At the DFT-PBE level, a sheet of Mo2WSe3Te3 (remark: doubtful) shows a CBM depth below vacuum of 4.19 eV.

At the DFT (LDA) level, the TiSnS4(110) surface [Imma] (t_film = 10.0 Å) shows a CBM depth below vacuum of 5.47 eV.